According to HSE06-D3(BJ) on r2SCAN+rVV10 geometries, a bilayer of ZrSSe (S-Zr-Se from the bottom) on PtSe2 midway between AbC AcB and AbC BaC stacking (sites lettered from the bottom, anions in capitals, strained to a common lattice) (remark: not checked against measurements) has a potential step ΔV (upper minus lower vacuum) of -9.4 mV.
At the transition-state theory with Eckart tunneling on r2SCAN-D4//ωB97X-D3(BJ) level, the gas-phase conversion of SiH2I2 to SiH2INHC(CH3)3 via protonolysis by (CH3)3CNH2 with release of HI (remark: the same calculation in ωB97M-V missed its lab check on rates) shows a decadic logarithm of the reaction rate constant in cm³ per molecule per second at 100 °C in the high-pressure limit of -13.9, a decadic logarithm of the reaction rate constant in cm³ per molecule per second at 200 °C in the high-pressure limit of -14.3, a decadic logarithm of the reaction rate constant in cm³ per molecule per second at 300 °C in the high-pressure limit of -14.4 and a decadic logarithm of the reaction rate constant in cm³ per molecule per second at 400 °C in the high-pressure limit of -14.6.
At the HSE06 level, Mg on Al's site next to interstitial Cu in alpha-Al2O3 (R-3c) (charge -1, spin 1/2, about C3 symmetry, nucleus: Mg with 6 O at 1.91 to 2.20 Å, part of the defect, 2.48 Å from the atom with the most spin) (remark: this charge is never the stable one; the isotropic part lacks core polarization) shows a principal value of A(²⁵Mg) with the lowest magnitude of -0.36 MHz, a ²⁵Mg HFC principal component Aii (middle in magnitude) of -0.36 MHz and a principal value of A(²⁵Mg) with the greatest magnitude of -0.60 MHz.
At the HSE06 ΔSCF on r2SCAN+rVV10 geometries level, a surface O atom (bonded to H and Hf, and to Si of the adsorbate; accepting an H bond from O; level with the adsorbate-free surface's top heavy atom) beside intact adsorbed SiF2 on amorphous HfO2 surface at a coverage of 6.7 OH per nm² (adsorption density 0.84 nm⁻²) (remark: its lab check passed, but had no case like this; one small patch, and a learned potential made the glass) shows an O 1s binding energy (referenced to the vacuum level of the adsorbate-free surface, calibrated to one measured line) of 537.37 eV and an O 1s CLS relative to the substrate component of 3.02 eV.
According to r2SCAN, a complex of the B vacancy and a C dopant on a B site in cubic boron nitride (charge +1, Cs symmetry, atom: the defect's C, with 4 N as neighbours) has a single-atom spring constant k_max along the stiffest direction with all other atoms clamped of 40.3 eV/Å², a self-force constant along the middle principal axis with the rest of the lattice frozen of 39.7 eV/Å² and an on-site force constant along the softest direction (all other atoms fixed) of 34.1 eV/Å².
At the RPBE//rev-vdW-DF2 level, cyclo[CH2CH2CH2CH2CH2CH2CH2CH] adsorbed on Rh(100) (remark: the same calculation in rev-vdW-DF2 missed its lab check) shows a formation energy w.r.t. CH4(g) + H2(g) of 7.86 eV.
According to DD-PBE0 on r2SCAN geometries, amorphous SiO2 with one added Au atom (q = +3, EF = Eg/2 above the VBM, average of the lowest-energy sites of all cells) (remark: not checked against measurements; a learned potential made the glass; charge or spin leaves the guest in some cells; an electronic state is unsure; this method may prefer other sites) has a solution energy (atomic Au reference) of 7.82 eV.
At the ωB97X-D3(BJ) level, the transition state of the gas-phase ligand exchange Rh(CH2CHCH2)3 + TiCl4 → Rh(CH2CHCH2)2Cl + Ti(CH2CHCH2)Cl3 (singlet path, step 2 of 2) shows a d(Rh–C) for the bond broken by the reaction of 2.28 Å, a Mayer bond index of the Rh-C bond that the reaction cleaves of 0.83, a d(Ti–Cl) for the bond broken by the reaction of 3.71 Å, a Mayer bond index of the Ti-Cl bond that the reaction cleaves of 0.07, a rhodium–chlorine distance for the bond that the reaction forms of 2.43 Å and a Rh-Cl Mayer bond order (bond formed by the reaction) of 0.69.
According to rev-vdW-DF2, the band of the rock of CH3 bonded to C (mixed with the rock of CH3 bonded to N; one mode per cell) at the reacting site after the step (O)2Hf(NEtMe)2* + H2O → (O)2Hf(NEtMe)(OH)* + HNEtMe (earlier: Hf(NEtMe)4 binds at O-H and loses NEtMe as HNEtMe, then the grafted group loses NEtMe as HNEtMe to another O-H) on amorphous SiO2 with 4.1 OH per nm² (1.5 nm² cell) (remark: such values missed their lab check in r2SCAN+rVV10; one small patch, and a learned potential made the glass; the product may have lower forms) has a harmonic vibrational frequency of 1067 1/cm.
According to r2SCAN+rVV10, a 4-atom In nanocluster on a bare rutile TiO2(110) support (lowest-energy isomer identified, without surface reaction) (remark: this method missed its lab check; a larger cell may hold a lower, longer shape; depends on the slab's thickness) has an energy per atom to break the cluster up completely into isolated adatoms on the surface of -0.32 eV, an energy required to detach a single atom from the cluster onto the bare surface as an isolated adatom of -0.53 eV, an average binding energy per atom of the supported cluster, free-atom reference (positive = bound) of 2.40 eV and a binding energy relative to separate adsorbed clusters of 2 and 2 atoms (positive if bound) of -0.57 eV.
At the RPBE ΔSCF on r2SCAN+rVV10 geometries level, an N atom (in C2H5N; bonded to 2 C, and to 3 Ta of the surface) of reacted SiMe2(NMe2)2 (split into C4H12NSi (on Ta), C2H5N (on Ta) and H (on Ta)) on bare Ta(110) (coverage 0.81 per nm²) (remark: its lab check passed, but had no case like this; other products may be lower) shows a binding energy of the N 1s photoemission line (zero at the Fermi level, calibrated using one measured line) of 398.63 eV.
At the PBE0-D3(BJ)//ωB97X-D3(BJ) level, the gas-phase conversion of SnCl2 to SnClI via protonolysis by HI with release of HCl shows an enthalpy change from reactants to products at 298 K of -17.3 kJ mol⁻¹.
At the HSE06 level, a complex of a Zn dopant on an Al site and a Zn dopant on an Al site in aluminium nitride (charge -1, spin 1/2, about Cs symmetry, nucleus: Zn with 4 N at 1.97 to 2.10 Å, part of the defect, 2.1 Å from the atom with the most spin) (remark: the isotropic part lacks core polarization) shows a ⁶⁷Zn HFC tensor eigenvalue of least magnitude of -24.0 MHz, an intermediate-magnitude principal value of the ⁶⁷Zn hyperfine tensor of -45.3 MHz and a largest-magnitude principal value of the ⁶⁷Zn hyperfine tensor of -48.0 MHz.
At the harmonic transition-state theory on r2SCAN+rVV10//rev-vdW-DF2 level, the surface reaction BBr2_ads → BBr_ads + Br_ads on single-crystal W(110) (remark: the same calculation in rev-vdW-DF2 missed its lab check on barriers) shows a log10 of the forward rate constant in s⁻¹ at 200 °C of 12.3, a log10 of the forward rate constant in s⁻¹ at 300 °C of 12.3, a log10 of the forward rate constant in s⁻¹ at 400 °C of 12.3 and a log10 of the reverse rate coefficient in s⁻¹ per surface site at 300 °C, for unit coverages of the reacting species of 1.2.
According to PBEsol on rescaled r2SCAN geometries, an unsupported 1.13-nm-thick nanosheet with (112) faces, made of niobium monoarsenide (I41md, no. 109) (asymmetric slab of 10 atomic layers, ordered O adlayer (3.2 atoms/nm²) on the Nb-terminated top surface) (remark: not checked against measurements) has an oxygen adsorption energy ΔE_ads per adatom (referenced to ½ O2, negative if favorable, without zero-point correction) of -4.36 eV.
According to PBEsol, O at the symmetric Σ9 (221)[1-10] tilt GB in Ir (fcc) (1.13 at/nm² of solute) (remark: the same calculation in r2SCAN missed its lab check) has a most negative segregation energy among the sites, from the most stable site in bulk Ir (negative = attractive) of -0.98 eV.
At the HSE06 level, Sb on Si's site near the interface of SiO2 on Si0.75Ge0.25(001) strained to Si (within a-SiO2, 1.7 Å beyond interface 1, first shell of 4 O) (remark: one site in one model; includes a wider rearrangement of the stack; this method missed its lab check) shows a thermodynamic transition level ε(0/-1) relative to the valence band maximum of amorphous SiO2 of 4.52 eV and a (0/-1) charge transition level below the CBM of amorphous SiO2 of 2.95 eV.
According to DD-r2SCAN, a complex of a W dopant on an In site and a Ga-on-Zn antisite in indium gallium zinc oxide (P2/m, no. 10) (cations ordered, In site, first shell of 6 O with mean distance 2.19 Å, m_tot = 1 μB at q = +3 and 2 μB at q = +2) (remark: the pair isn't bound at some charges; the carrier changes its orbital on the way; from an extrapolated curve; such barriers missed their lab check, and real ones can be far lower) has a classical electron capture barrier at charge +3 from the configuration coordinate diagram of 0.01 eV and a height of the crossing point above the initial-state minimum in the configuration coordinate diagram, hole capture at q = +2 of 0.89 eV.
According to LAK on r2SCAN geometries, an O atom (bonded to 1 In, 1 Ga and 1 Zn at 1.83 to 2.05 Å) in a-InGaZnO (In:Ga:Zn = 1:4:1) (quenched structure 8, no defects) (remark: such values missed their lab check; a learned potential made the glass) has a ¹⁷O QCC (C_Q) of 4.48 MHz.
At the r2SCAN+rVV10//rev-vdW-DF2 level, TaI5* → TaI4* + I* over Al-terminated Al3Ta(110) in the presence of 7.2 CH3 per nm² (A = 1.4 nm²) (remark: the same calculation in rev-vdW-DF2 missed its lab check on clean surfaces' barriers; the layer has a lower arrangement that the search missed; the layer rearranges into a higher form than its reference, and a lower one may exist; any barrier to entering the layer is left out; only an estimate, as no saddle converged) shows a transition-state energy referenced to the vapor-phase reactant of -0.59 eV.
According to optB88-vdW on rev-vdW-DF2 geometries, an ordered monolayer of the thiol C18H38S (R-SH → RS* + ½ H2, R = octadecyl) on clean β-Mo2N(001) (3.69 molecules/nm², 2 per cell) (remark: this kind of calculation missed its lab check; r2SCAN+rVV10's magnetism here may be an artefact; such changes were mostly too negative; noisy by about 0.05 eV) has a work function shift ΔΦ on coating of -0.94 eV.
At the harmonic transition-state theory on RPBE//rev-vdW-DF2 level, the Si2Cl6* → SiCl2SiCl3* + Cl* step on Si-terminated t-MoSi2(112) at a (CH3)3CN precoverage of 2.4 nm⁻² (A = 1.65 nm²) (remark: the barrier may be too low, as DFT didn't follow the whole path; may be too fast, as any rise to the separated fragments isn't counted) shows a log10 of the probability of reaction per impinging gas molecule at 300 °C, provided the layer does not block it of -14.7.
According to rev-vdW-DF2, CH3OH on the mixed silicon/titanium-terminated Ti5Si3 (0001) surface (remark: the program warned about an electronic state) has a minimum bond length from adsorbed-species oxygen to surface titanium of 2.15 Å, a largest C-H bond length inside the adsorbate of 1.10 Å, a C–O bond distance in the adsorbate of 1.45 Å and an O–H bond distance in the adsorbate of 0.98 Å.
According to PBEsol ΔSCF on r2SCAN+rVV10 geometries, a surface O atom (bonded to H and 3 La, and to Al of the adsorbate; 0.1 Å above the adsorbate-free surface's top heavy atom) beside the adsorbed product of the step O-H* + O-AlMeCl* → (O)2AlCl* + CH4 (earlier: AlMe2Cl monomer binds at O-H and loses Me as CH4) on hydroxyl-covered hexagonal La2O3(0001) bearing 10.0 OH groups per square nanometer (adsorption density 0.83 nm⁻²) (remark: its lab check passed, but had no case like this; one of several forms of this termination; the surface is metastable, as it has a lower form; the product may have lower forms; a little less sure, as it converged slowly) has an O 1s binding energy (referenced to the vacuum level of the adsorbate-free surface, calibrated to one measured line) of 535.45 eV.